Calculated properties

compound  space group  case  method  remark  principal ¹⁷O hyperfine value (smallest in size) [MHz]  principal ¹⁷O hyperfine value (middle in size) [MHz]  principal ¹⁷O hyperfine value (largest in size) [MHz]  core-polarization part of the isotropic ¹⁷O hyperfine coupling [MHz]
ZrHfO4  Pc  La_{Hf}, polar orthorhombic phase, Hf and Zr in alternate (001) planes, charge +2, spin 3/2, about C1 symmetry, nucleus: O with 2 Zr at 2.09 to 2.12 Å, 1 O at 2.25 Å and 1 La at 2.43 Å, 4.38 Å from the atom with the most spin  DFT-HSE06  a lower, rearranged state exists; the defect's images may have set the spin's place  3.03  3.73  -66.0  20.0